At the r2SCAN level, Lu3Ru2Al (P4/mmm) (-3.6% biaxial strain in the (001) plane, other dimensions held) shows an electronic density of states near the Fermi level (within about 0.2 eV) of 0.483 states/eV per atom, a strain energy of 48.50 meV per atom and an average in-plane stress (tensile positive) of -11.20 GPa. According to LAK, orthorhombic MgSb₂ (#64) (remark: doubtful) has an electronic density of states near the Fermi level (within about 0.4 eV) of 0.086 states/eV per atom.